Calculated properties

clean (001) face of TiSi$_{2}$ in the C54 structure, surface Ti atom (bonded to 8 Si, and to Cl of the adsorbate; level with the adsorbate-free surface's top heavy atom; one of 2 alike) beside reacted SiMe2Cl2 (split into C2H6ClSi (on Si and Ti) and Cl (on Ti)), coverage 0.64 × 10¹⁴ cm⁻²
functional: r²SCAN+rVV10
remark: the thin slab distorts; the surface is metastable, as it has a lower form; other products may be lower
d$_{min}$(Ti–Si): 2.59 angstrom
largest bonded Ti–Si distance: 2.92 angstrom
Ti(surface)-Cl(adsorbate) bond distance: 2.57 angstrom